| crystal | case | functional | remark | Bader charge of Ru (ground state) [e] | Bader charge of Ru (with the core hole, counting its charge) [e] |
|---|---|---|---|---|---|
| bare Ru(0001) slab | surface Ru atom (bonded to 9 Ru, and to Ti of the adsorbate; level with the adsorbate-free surface's top heavy atom) beside the adsorbed product of the step Ti(NMe2)4 → Ti(NMe2)3* + NMe2*, adsorbate coverage of 0.99 per nm² | r²SCAN on r²SCAN+rVV10 geometries | the product may have lower forms | -0.33 | -0.57 |